Calculations on a Zn monovacancy next to a H interstitial defect in zinc selenide (charge -1, C3v symmetry) with RPBE at r2SCAN's lattice yield a defect bond length d_H-Se from a single-k-point calculation in the 64-site supercell of 1.494 Å.

Calculations on a H interstitial defect in InAl3As4 (space group P-43m, #215) (an ordered alloy) with hybrid DFT (HSE06) yield a nearest-neighbour H–As distance, charge state +1 of 1.52 Å and a nearest-neighbour H–Al distance, charge state -1 of 1.84 Å.